Calculated properties

TASK run on As-on-In defect near the interface of HfO2 on an In-terminated InAs(001) substrate, 3.5 Å into the InAs from interface 2, the lower cation-terminated (001) face of InAs against HfO2, at a site bonded to 4 As (remark: one site in one model; a metastable level in HSE06; the same calculation in HSE06 missed its lab check) finished: energy of the +2/+1 transition level relative to the valence-band edge of InAs = 0.23 eV, energy of the +1/0 transition level relative to the valence-band edge of InAs = 0.48 eV
TASK run on arsenic vacancy near the interface between Al2O3 and In-terminated InAs(001), d = 2.0 Å from interface 1 on the InAs side, upper InAs (001) face with cation termination contacting Al2O3, 4×In coordination (remark: one site in one model; one charge is only metastable; includes a wider rearrangement of the stack; the defect moves or rebonds away from this site; not converged with the cell's size; the same calculation in HSE06 missed its lab check) finished: energy of the -1/-3 transition level relative to the valence-band edge of InAs = 1.49 eV